The complex formed by an O atom occupying a N lattice site and a Li atom occupying a Ga lattice site (O_N–Li_Ga) in gallium mononitride (net spin 2 μB at charge +1 and 1 μB at charge 0) was studied in DD-r²SCAN (remark: such values missed their lab check), where its classical (Franck-Condon) emission energy for radiative electron capture at charge +1 equals 2.51 eV and its vertical photoionisation energy for hole release from charge state +1 equals 1.18 eV.